First-principles data

crystal & space group & theory & result \\
\hline
HgCd2SeTe2 & Cm, monoclinic & LAK & harmonic average of the effective mass of holes over crystal directions 0.150 m₀ \\
InCd2NaBr6 & R3, rhombohedral & r2SCAN meta-GGA & harmonic average of the effective mass of holes over crystal directions 2.166 m₀; frequency of the highest optical mode at Γ in the computed cell 170.3 cm⁻¹ \\